Calculated properties

According to DFT (r2SCAN), indium gallium aluminum antimonide (InGaAl2Sb4) (space group P-4m2) (external pressure of 1 GPa) has a mean atomic volume of 30.1 Å^3/atom.
According to DFT (r2SCAN), calcium tin selenide (Ca2SnSe3) (space group Immm) has a mean atomic volume of 26.8 Å^3/atom.